{"formula": "the gas-phase protolysis AlCl3 + H2O2 → Al(OOH)Cl2 + HCl", "xc": "r²SCAN-D4//ωB97X-D3(BJ)", "reaction enthalpy at 298 K [kJ/mol]": -1.8}
{"formula": "amorphous SiO2 with 4.1 OH per nm²", "case": "tetraisopropoxohafnium adsorbed, 1.45 nm² cell", "xc": "ωB97M-V//r²SCAN+rVV10", "remark": "not checked against measurements; one patch of a glass that a learned potential made; the slab has a lower form", "molecular adsorption energy (negative if bound) [eV]": -1.64}
{"formula": "clean (100)-oriented TiN surface", "case": "reaction Ru(PhEt)(Et-chd) → Ru(PhEt)* + Et-chd* (Ru(PhEt)(Et-chd) = (1-ethyl-1,4-cyclohexadiene)(ethylbenzene)ruthenium) at a full inhibitor layer of 3-hexyne (bound by hexyne → C6H9* + ½ H2; 2.8 per nm²), less one molecule per cell,, 10 Pa gas pressure, 1.78 nm² cell", "xc": "transition-state theory on optB88-vdW//r²SCAN+rVV10", "remark": "not checked against measurements; a by-product's leaving isn't counted; a spectator ligand has slipped on or left its metal; from a constrained structure, not a true saddle; with estimated vibrations", "log10 of the net rate per site in s⁻¹, ignoring competing reactions (150 °C)": -13.3, "log10 of the net rate per site in s⁻¹, ignoring competing reactions (250 °C)": -11.0, "log10 of the net rate per site in s⁻¹, ignoring competing reactions (350 °C)": -9.5}
{"formula": "pair of neutral Ca and Hg atoms in vacuum", "case": "lowest-energy state found, with respect to the isolated atoms", "xc": "scalar-relativistic r²SCAN", "remark": "not checked against measurements", "interaction energy (2.2 Å apart) [eV]": 2.442, "interaction energy (2.4 Å apart) [eV]": 1.333, "interaction energy (2.6 Å apart) [eV]": 0.594, "interaction energy (2.8 Å apart) [eV]": 0.191, "interaction energy (3 Å apart) [eV]": -0.012, "interaction energy (3.25 Å apart) [eV]": -0.115}